First-principles data

MnAl₂Te₄ in I-42m, #121, +2.25% shear strain between [001] and [110] / HSE06 / average nearest-neighbor distance: 2.654 Å / shortest Te–neighbor distance in the first coordination shell: 2.638 Å / maximum first-shell Te–neighbour separation r_max: 2.764 Å
Cu₃In₄ in Cmmm, #65, on the lattice of Rh3In4 / r²SCAN / average nearest-neighbor distance: 2.745 Å / average distance from the Cu site to its 12 nearest neighbors: 2.896 Å
Ta₂GaC MAX phase, +2.4% biaxial strain in the (0001) plane, other dimensions held / r²SCAN / average nearest-neighbor distance: 2.362 Å / shortest Ta–neighbor distance in the first coordination shell: 2.200 Å / maximum first-shell Ta–neighbour separation r_max: 2.200 Å
BaSrB₂Se₅ in P1, #1, on the lattice of BaSrB2S5 / r²SCAN / average nearest-neighbor distance: 2.171 Å / mean first-shell distance at the Se site: 1.939 Å
B3 zinc(II) oxide, +3.38% shear strain between [001] and [110] / r²SCAN / average nearest-neighbor distance: 1.976 Å / shortest Zn–neighbor distance in the first coordination shell: 1.976 Å / maximum first-shell Zn–neighbour separation r_max: 1.978 Å
Ba2H3Br in P-3m1, +3% shear strain between [11-20] and [1-100] / r²SCAN / average nearest-neighbor distance: 2.757 Å / shortest Ba–neighbor distance in the first coordination shell: 2.583 Å / maximum first-shell Ba–neighbour separation r_max: 3.027 Å
Ti₃Sn in Pm-3m, #221, +1.6% biaxial strain in the (001) plane, other dimensions held / r²SCAN / average nearest-neighbor distance: 2.961 Å / shortest Sn–neighbor distance in the first coordination shell: 2.961 Å / maximum first-shell Sn–neighbour separation r_max: 2.985 Å
ScGa₂ in P6/mmm, #191 / PBEsol (remark: doubtful) / average nearest-neighbor distance: 2.647 Å / average distance from the Ga site to its 3 nearest neighbors: 2.490 Å
MnTe₂ (manganese ditelluride) in P-3m1, #164, on the lattice of VTe2 / rVV10 / average nearest-neighbor distance: 2.694 Å / average distance from the Mn site to its 6 nearest neighbors: 2.694 Å
Ti₂TaSb in P4/mmm, #123, on the lattice of Ti2TaBi / r²SCAN / average nearest-neighbor distance: 2.906 Å / average distance from the Sb site to its 10 nearest neighbors: 2.958 Å
Cd₇S₂Se₂Te₃ in R3m, #160, on the lattice of Hg7S2Se2Te3 / r²SCAN / average nearest-neighbor distance: 2.671 Å / average distance from the Cd site to its 4 nearest neighbors: 2.725 Å
Cu8Co in I4/mmm, on the lattice of Cu8Al / r²SCAN / average nearest-neighbor distance: 2.547 Å / average distance from the Co site to its 12 nearest neighbors: 2.550 Å